DFT results

compound  space group  system  theory  remark  result
glassy phosphosilicate network of composition Si32P4O74 with 0.125 P atoms per Si  -  one Xe atom, at one cell's lowest site, centred 2.72 Å from the nearest atom of the undisturbed glass, closest contact Xe to O 2.98 Å  PBE0-D3(BJ) on r2SCAN+rVV10 geometries  not checked against measurements; the glass is a bond-switching model  energy of solution from the gas phase (negative if energetically favourable) 0.26 eV
Σ17 (334)[1-10] symmetric tilt grain boundary in CsCl-type RuAl  -  -  r²SCAN  not checked against measurements  grain boundary energy per unit area 1.644 J m-2; interfacial excess volume per unit area 0.33 angstrom
5-atom Au cluster on clean Si(100), p(2×2) asymmetric-dimer reconstruction  -  lowest form found, unreacted with the surface  rev-vdW-DF2  the same calculation in r2SCAN+rVV10 missed its lab check; may include a change of the surface itself; rests on an intact structure that is metastable against reacting with the surface  reaction energy for cluster(N) → cluster(N−1) + isolated adatom, all adsorbed 0.49 eV
Cl_i in a-In-Ga-Zn-O (In:Ga:Zn = 2:3:1)  -  mean over sites, Fermi level at the conduction band minimum, against ½Cl2  DD-PBE0  a learned potential made the glass; not checked against measurements  E_f (q = -1) -1.05 eV
charge-compensated Be-doped Hf0.5Zr0.5O2, space group Pbcn (No. 60), 3.12% cation-site doping, 1.56% of O sites vacant  -  stress-free, one quasi-random Zr16Hf15BeO63 cell  r2SCAN+rVV10  -  volume per cation 36.33 Å³
(0001)-oriented β-Si3N4 with 6.0 NH2 and 6.0 NH surface species per nm²  -  band of the rock of NH2 bonded to Si (2 modes per cell) at the reacting site before the step N-H* + SiMe2(NMe2)2 → N-SiMe(NMe2)2* + CH4, 1.5 nm² cell  PBEsol  such values missed their lab check in r2SCAN+rVV10; less sure, as it couples to atoms that were held  intensity-weighted band center in the harmonic approximation 883 cm-1
AlMe2Cl adsorbed on chlorinated monoclinic HfO2(-111), with 2.3 terminal Cl and 6.9 bridging Cl per nm²  -  coverage 0.76 per nm², intact  RPA@PBEsol//r2SCAN+rVV10  not checked against measurements; counts from the monomer, though the vapour can be largely dimers  energy of adsorption, negative when adsorption is favorable -0.65 eV
gas-phase dissociative electron attachment e⁻ + WCp2H2 → WCpH2 + Cp⁻  -  -  PBE0-D3(BJ)//ωB97X-D3(BJ)  not checked against measurements; a ground state's spin is unsure  thermochemical threshold at 0 K 3.70 eV
HCl_ad on the NiSi(111) facet terminated by both Ni and Si and already bearing O adatoms at an areal density of 10.4 nm⁻²  -  1.16 nm² cell  r2SCAN+rVV10//rev-vdW-DF2  the same calculation in rev-vdW-DF2 missed its lab check on clean surfaces; the surface itself rearranges; the layer rearranges into a lower form than its reference; the layer has a lower arrangement that the search missed; the search may have missed a lower arrangement of the layer; may include a further rebuilding of the surface  E_ad (negative = bound) -0.40 eV
first transition state in the aqueous cleavage of the Si-Si bond of Si(OH)2F-SiH3 (a cluster model of silicon) by OH⁻  -  3 further explicit waters, etchant at 1 mol/L, associative path; at this point: Si-O forms  ωB97M-V/SMD//B3LYP-D4  -  WBI(Si–Si_leaving) 0.90; central Si atomic charge (IAO) 1.57 e; IAO-derived partial atomic charge on the Si being displaced 0.29 e; Wiberg bond index of the forming Si–O bond 0.18
anatase-type TiO2 with a clean exposed (101) plane  -  ordered monolayer of the amine C18H39N (R-NH2 → RNH2*, R = octadecyl), 3.45 molecules per nm², 2 per cell  r2SCAN+rVV10 on rev-vdW-DF2 geometries  not checked against measurements  average reaction energy per adsorbate (uncoated surface and gas as reference, negative = favourable) -2.74 eV
reaction SiCl2(NH3)⁺(g) → SiCl2(g) + NH3⁺(g)  -  -  ωB97M-V//ωB97X-D3(BJ)  not checked against measurements  ΔE_diss(0 K) 3.10 eV
the reaction MeCpH* → (MeCp)* + H* on Rh(211)  -  MeCpH: 1-methylcyclopentadiene  r2SCAN+rVV10//rev-vdW-DF2  not checked against measurements; the slab's lower magnetic state isn't used  energy of reaction with all species adsorbed separately -0.34 eV
thermal ALD of Ni2Si on Ni-terminated δ-Ni2Si(100) (axes b < a < c) from NiCp2, then Si2H6  -  doses: 10 Pa for 2 s then 100 Pa for 10 s, with 5 s purges  a mean-field microkinetic model on RPBE//rev-vdW-DF2 (worse than guessing on published processes)  this model missed its lab check; the model has no sink for the precursor's carbon, so any that stays limits growth; saturation is unsure, as dense layers rebuild the surface; no growth of Ni2Si; that may be false, as this functional puts deposition too far uphill  net Ni deposition per ALD cycle at 400 °C 0.00 atoms/nm²; net Si deposition per ALD cycle at 400 °C 0.00 atoms/nm²
ferroelectric LiNbO3  R3c  As on Li's site  r2SCAN with HSE06 band edges  the host's gap is unsure  transition level ε(+4/+2) measured from the VBM 3.15 eV; transition level ε(+4/+2) measured down from the CBM 1.88 eV
anion dissociation (HfH2Cl2⁻ → HfH2Cl⁻ + Cl, gas phase)  -  -  ωB97M-V//ωB97X-D3(BJ)  not checked against measurements; spin-contaminated  ΔE_diss(0 K) 5.64 eV
monoclinic ZrO2  P21/c  interstitial C, charge +3, spin 1/2, about C1 symmetry, nucleus: C with 3 O at 1.35 to 1.39 Å and 3 Zr at 2.65 to 2.76 Å, part of the defect and with the most spin  DD-PBE0 on HSE06 geometries  this charge is never the stable one  A_iso(¹³C) 432 MHz; dipolar part of the ¹³C hyperfine interaction, (A∥ − A_iso)/2 61.0 MHz; Voronoi atomic spin population ρ 0.582 electrons
gas-phase transition state leading from SiCl3(CH2CH2CH3) + SiF(OSiH3)3 to SiFCl2(CH2CH2CH3) + SiCl(OSiH3)3  -  singlet path; second reactant: a molecular model of a fluoride; surface modeled: silica  ωB97X-D3(BJ)  -  absolute frequency of the imaginary mode 132 cm-1; q_Hirshfeld (first reactant fragment) 0.02 e
NH3 on the (211) surface of iridium  -  -  rev-vdW-DF2  this method missed its lab check on binding energies  harmonic Gibbs free energy of adsorption at 10 Pa and 200 °C -0.31 eV; harmonic Gibbs free energy of adsorption at 10 Pa and 300 °C -0.09 eV; harmonic Gibbs free energy of adsorption at 10 Pa and 400 °C 0.13 eV
gas-phase dissociative electron attachment e⁻ + AlMe2(OH2) → AlMe2⁻ + H2O  -  -  r2SCAN-D4//ωB97X-D3(BJ)  not checked against measurements  thermochemical threshold at 0 K -0.16 eV
breakdown of COH already adsorbed on Si-terminated NbSi2(10-12) into OH* and adsorbed C  -  -  optB88-vdW//rev-vdW-DF2  the same calculation in rev-vdW-DF2 missed its lab check  E_TS − E_IS, with the adsorbed reactant as initial state 0.57 eV
gaseous WSF⁺  -  triplet, cation of: fluorosulfidotungsten  ωB97X-D3(BJ)  -  zero-point vibrational energy (ZPVE) 0.098 eV
amorphous Ga-Zn oxide (Ga:Zn = 2:1)  -  O atom (neighbours Ga at 1.90 Å (which has 4 O), Zn at 1.98 Å (4 O), Zn at 2.05 Å (4 O), Zn at 2.10 Å (4 O); 1.75 Å from the defect) at an O vacancy (charge +2; the missing O was bonded to 2 Ga and 2 Zn; nearest metals Ga at 1.8 Å, Zn at 2.3 Å, Zn at 2.6 Å, Ga at 2.6 Å and Zn at 3.0 Å)  LAK ΔSCF on r2SCAN geometries  not checked against measurements; a learned potential made the glass; includes a lasting rearrangement of the glass; without the cell's charged background, about 0.2 eV higher per unit of positive charge  O 1s XPS binding energy shift vs. the mean over O atoms in the defect-free film 0.34 eV
the reaction cyclo[CH2CH2CH2CH2CH2CH2CHCH]* → cyclo[CH2CH2CH2CHCH2CH2CHCH]* + H* on Si-terminated IrSi(011) (axes b < a < c)  -  -  rev-vdW-DF2  -  length of the breaking C-H bond in the transition state 2.02 angstrom; magnitude of the imaginary frequency at the transition state in the rigid-slab approximation 484 cm-1; q_Bader(ads) at the TS -1.02 e; ZPE correction to the forward barrier -0.22 eV